Simulation summary

ωB97M-V/SMD//B3LYP-D4 with no outer waters predicts that [MoO3(C6H5O3)(OH)]2- (solvent: water) (distorted octahedral, singlet, ligand bound by 1 carbonyl O and 1 phenolic O; ligand, in any protonation state: maltolate) has a Wiberg bond order between Mo and the ligand's phenolic O of 0.30, a Mo–ligand carbonyl O Wiberg bond index of 0.18, a min. Wiberg BO for Mo–O(oxo) of 1.40, a largest Wiberg bond order between Mo and an oxo ligand of 1.47 and a WBI of the Mo–O(hydroxide) bond of 0.46.